Computed values

Q: What does r²SCAN+rVV10 give for NH4CrCl3 (P2_1/c)?
A: The density ρ is 2.37 g/cm^3, the decomposition energy ΔEd (compound minus competing phases) is -5 meV/atom and the atomization energy per atom is 3.39 eV atom⁻¹.

Task: estimate the r2SCAN result for FeCoPd3Ge3 (P-31m).
Answer: formation energy from the elements -0.3 eV atom⁻¹

Q: What does r2SCAN give for Lu4O5 (P1)?
A: The density ρ is 9.92 g/cm^3, the decomposition energy ΔEd (compound minus competing phases) is 86 meV/atom and the atomization energy per atom is 6.99 eV atom⁻¹.

Q: What does r²SCAN+rVV10 give for BaSn2As2 (P42mc)?
A: The density ρ is 5.54 g/cm^3, the decomposition energy ΔEd (compound minus competing phases) is 44 meV/atom and the atomization energy per atom is 3.67 eV atom⁻¹.

Q: What does r2SCAN give for Sm5Ni3C (Cmcm) (remark: 4f moments left out; the magnetic order is undecided)?
A: The net magnetization is 0.0 Bohr magnetons per atom.

Q: What does r2SCAN give for AgGeF3 (P2_1/c)?
A: The formation energy from the elements is -1.9 eV atom⁻¹.

Task: estimate the r²SCAN+rVV10 result for FeInTe2 (Fdd2).
Answer: V/N 30 Å³/atom

Q: What does r²SCAN+rVV10 give for CaGaAlSe4 (P4/nbm)?
A: The formation energy from the elements is -1.3 eV atom⁻¹.

Task: estimate the r2SCAN result for the PdSi2P3 (0 1 0) surface (Imm2).
Answer: surface energy σ 0.8 J/m²

Q: What does r2SCAN give for Ba2SnGeO6 (P2_1/c)?
A: The calculated bandgap is 3.9 eV.

Task: estimate the r2SCAN result for Nb3N (C2/m).
Answer: formation energy from the elements -0.7 eV atom⁻¹

Q: What does r²SCAN+rVV10 give for LiHgIn3Bi4 (P-43m)?
A: The net magnetization is 0.0 Bohr magnetons per atom.

Q: What does r2SCAN give for Mn5Fe2S8 (I4/mmm)?
A: The rigidity modulus is 40 GPa and the elastic modulus (E) is 103 GPa.

Task: estimate the r2SCAN result for YCrMoN4 (Cmcm).
Answer: V/N 13 Å³/atom

Q: What does r2SCAN give for LaPdBi (P6_3mc)?
A: The V/N is 26 Å³/atom.

Q: What does r2SCAN give for the Na3VO4·3H2O (12-32) surface (R3)?
A: The surface energy σ is 0.5 J/m².

Task: estimate the r²SCAN+rVV10 result for In3Sn2As3 (R3m).
Answer: rigidity modulus 26 GPa and elastic modulus (E) 68 GPa

Q: What does PBEsol give for Nb2NiPd9 (I4/mmm)?
A: The V/N is 15 Å³/atom.

Task: estimate the r2SCAN result for Sr3Al2O6 (I4/mmm).
Answer: formation energy from the elements -3.2 eV atom⁻¹
Experiment gives Sr3Al2O6 (Pa-3) a formation enthalpy of -844.79 kcal/mol (298 K).

Task: estimate the r²SCAN+U result for copper aluminate (CuAl2O4) (I4_1/amd).
Answer: largest atomic magnetic moment 0.75 Bohr magnetons, magnetic polarization J 0.00 T and lowest energy among non-FM spin configurations, referenced to FM -4 meV per magnetic atom

Task: estimate the r2SCAN result for CsFeMoO5 (Cmc2_1).
Answer: net magnetization 0.0 Bohr magnetons per atom

Task: estimate the r²SCAN+rVV10 result for PtTi2Te4 (Cm).
Answer: formation energy from the elements -0.7 eV atom⁻¹

Task: estimate the r2SCAN result for Sc3ZrN (Cm).
Answer: calculated bandgap 0.0 eV

Q: What does r²SCAN+U+rVV10 give for Tl2TiO5 (Pnma)?
A: The compression modulus is 131 GPa.